Simulation summary

single W adatom on Cu(111) with Pt in a quarter of its top layer by DFT-PBEsol (remark: the same calculation in r2SCAN+rVV10 missed its lab check on metal adatoms; the adatom is metastable, as it's lower once it enters or rearranges the surface; the added element's arrangement is assumed) → adatom adsorption energy, E_ads = E(slab+atom) − E(slab) − E(atom) -4.042 eV